Calculated properties

1. arsenic selenide [C2/m, monoclinic], C at the As position (CAs) (3-fold site), substitution level 1/12: DFT-PBEsol (remark: doubtful: it includes the strain energy of another functional's geometry) substitutional energy 3.45 eV
2. (100) CaPd2SiP surface [I4mm, tetragonal], slab thickness = 6.2 Å: DFT (r2SCAN) WF 4.01 eV
3. Ga2Al2BP5 [Cm, monoclinic]: DFT-PBEsol onset of the high-absorption region (α ≥ 10/μm) 2.976 eV, reflectivity at 589 nm 32.61 %, n(589 nm) 3.661, imaginary part of the refractive index at 589 nm 0.063, n(193 nm) 1.296, imaginary part of the refractive index at 193 nm 2.878
4. Ag6SiSO8 [I4_1/amd, tetragonal], Cu at the Ag position (CuAg) (5-fold site), substitution level 1/12: MACE-MPA-0 (machine-learned potential) substitutional energy -0.19 eV
5. CdHgZn6TeSe7 [Cm, monoclinic]: DFT (r2SCAN) ΔEf -0.69 eV/atom
6. (001) Fe2Pt surface [I4_1/amd, tetragonal], slab thickness = 5.6 Å: EV93 density of states within about 0.2 eV of the Fermi energy 0.935 states/eV per atom, spin polarization P close to the Fermi level -70.95 %, highest spin moment of any atom 3.051 Bohr magnetons
7. HfTa2Cr8Al [P3m1], Nb substituting for Ta (next to 12 Cr, 3 Hf and 1 Ta), 1 in 6: DFT-PBEsol substitutional energy 0.23 eV
8. (110) SrCa5Mg4 surface [P4/mmm, tetragonal], slab thickness = 5.6 Å: hybrid DFT (HSE06) density of states within about 0.2 eV of the Fermi energy 0.787 states/eV per atom
9. beta-digallium triselenide, Ti at the Ga position (TiGa) (site 2 of 2), substitution level 1/12: DFT (LDA) (remark: doubtful: it includes the strain energy of another functional's geometry) substitutional energy -0.05 eV
10. Cu8SiGe [P4/m, tetragonal]: DFT (r2SCAN) ΔEf -0.02 eV/atom
11. (001) Pd2InSb surface [P2_1/c, monoclinic], slab thickness = 9.2 Å: hybrid DFT (HSE06) WF 4.42 eV
12. (100) In4AlP4Sb surface [I-4m2, tetragonal], slab thickness = 8.4 Å: hybrid DFT (HSE06) IP 4.97 eV